DFT results

When Zn interstitial migration in zinc blende Si₀.₅Ge₀.₅ (F-43m, cubic) (an ordered alloy, path: the lowest for long-range travel, charge +2) is calculated with HSE06 (remark: a rival form or path lies close; not checked against measurements), the lowest principal value of the saddle's elastic dipole less the ground state's orientation average (positive if it expands the crystal) is 0.6 eV, the middle principal value of the saddle's elastic dipole less the ground state's orientation average (positive if it expands the crystal) is 2.7 eV and the highest principal value of the saddle's elastic dipole less the ground state's orientation average (positive if it expands the crystal) is 2.7 eV.

We ran HSE06 on Zr interstitial migration in monoclinic hafnium dioxide (path: the lowest for long-range travel along one line, charge +2) (remark: a rival form or path lies close; not checked against measurements) and found that its lowest principal value of the saddle's elastic dipole less the ground state's orientation average (positive if it expands the crystal) is 9.7 eV, its middle principal value of the saddle's elastic dipole less the ground state's orientation average (positive if it expands the crystal) is 14.1 eV and its highest principal value of the saddle's elastic dipole less the ground state's orientation average (positive if it expands the crystal) is 17.0 eV.

We ran r2SCAN on Ag interstitial migration in ordered Hf₀.₅Zr₀.₅O₂ (Pc, monoclinic) (an ordered alloy, path: the lowest for long-range travel along one line, charge +2) (remark: a rival form or path lies close; the supercell may bias an open shell's anisotropy; not checked against measurements) and found that its lowest principal value of the saddle's elastic dipole less the ground state's orientation average (positive if it expands the crystal) is -5.4 eV, its middle principal value of the saddle's elastic dipole less the ground state's orientation average (positive if it expands the crystal) is 3.3 eV and its highest principal value of the saddle's elastic dipole less the ground state's orientation average (positive if it expands the crystal) is 16.9 eV.

We ran r2SCAN on Cl interstitial migration in 4H-carborundum (P6₃mc, hexagonal) (path: the lowest for long-range travel within one plane, charge +1) (remark: not checked against measurements) and found that its lowest principal value of the saddle's elastic dipole less the ground state's orientation average (positive if it expands the crystal) is -19.8 eV, its middle principal value of the saddle's elastic dipole less the ground state's orientation average (positive if it expands the crystal) is 3.7 eV and its highest principal value of the saddle's elastic dipole less the ground state's orientation average (positive if it expands the crystal) is 25.9 eV.

We ran PBEsol on Pd interstitial migration in monoclinic gallia (path: the lowest for long-range travel along one line, charge +2) (remark: a rival form or path lies close; not checked against measurements) and found that its lowest principal value of the saddle's elastic dipole less the ground state's orientation average (positive if it expands the crystal) is -4.6 eV, its middle principal value of the saddle's elastic dipole less the ground state's orientation average (positive if it expands the crystal) is 2.2 eV and its highest principal value of the saddle's elastic dipole less the ground state's orientation average (positive if it expands the crystal) is 10.0 eV.

When Ru migration by the interstitial mechanism in Si2N2O (Cmc21) (path: the lowest for long-range travel along one line, charge +1) is calculated with PBEsol (remark: a rival form or path lies close; the supercell may bias an open shell's anisotropy; not checked against measurements), the lowest principal value of the saddle's elastic dipole less the ground state's orientation average (positive if it expands the crystal) is 2.5 eV, the middle principal value of the saddle's elastic dipole less the ground state's orientation average (positive if it expands the crystal) is 4.4 eV and the highest principal value of the saddle's elastic dipole less the ground state's orientation average (positive if it expands the crystal) is 8.9 eV.

We ran RPBE on the vanadium–vacancy pair moving on the Rh sublattice in Rh (metallic rhodium) (path: the lowest for long-range travel) (remark: a rival form or path lies close; the same calculation in PBEsol missed its lab check) and found that its lowest principal value of the saddle's elastic dipole less the ground state's orientation average (positive if it expands the crystal) is 1.3 eV, its middle principal value of the saddle's elastic dipole less the ground state's orientation average (positive if it expands the crystal) is 1.4 eV and its highest principal value of the saddle's elastic dipole less the ground state's orientation average (positive if it expands the crystal) is 10.6 eV.

When As interstitial migration in Ge (germanium) (path: the lowest for long-range travel, charge 0) is calculated with r2SCAN (remark: a rival form or path lies close; this method missed its lab check), the lowest principal value of the saddle's elastic dipole less the ground state's orientation average (positive if it expands the crystal) is -5.5 eV, the middle principal value of the saddle's elastic dipole less the ground state's orientation average (positive if it expands the crystal) is -1.6 eV and the highest principal value of the saddle's elastic dipole less the ground state's orientation average (positive if it expands the crystal) is 9.1 eV.